First-principles data

* C₂N₂Se₂ (#19): CCSD(T) on pairs of molecules (with Hartree-Fock, MP2 and D4 for the rest) lattice energy at the CCSD(T) level 101 kJ/mol
* CO (#62): CCSD(T) on pairs of molecules (with Hartree-Fock, MP2 and D4 for the rest) lattice energy at the CCSD(T) level 8.6 kJ/mol